Task: estimate the DFT (r2SCAN) result for near-interfacial O_i defect in an a-La$_2$O$_3$/a-SiO$_2$ stack (2.0 Å into the amorphous SiO2 from interface 1, bonded to 1 La + 1 O + 1 Si at charge 0, bonded to 2 Si at charge -2) (remark: one site in one model; shallow levels aren't counted; includes a wider rearrangement of the stack).
Answer: stable defect charge at E$_F$ − E$_V$ = 0, with E$_V$ that of a-La$_2$O$_3$ 0.00 e and charge state of lowest formation energy at the conduction band minimum of amorphous La$_2$O$_3$ -2 e

Q: What does hybrid DFT (HSE06) give for V_O defect in the interface region of a-La$_2$O$_3$ on a-HfO$_2$ (2.3 Å from interface 1 in a-HfO$_2$, coordinated by 3 Hf) (remark: one site in one model; shallow levels aren't counted; a lower structure may be missing)?
A: The stable defect charge at E$_F$ − E$_V$ = 0, with E$_V$ that of a-La$_2$O$_3$ is 2 e and the charge state of lowest formation energy at the conduction band minimum of amorphous La$_2$O$_3$ is 0.00 e.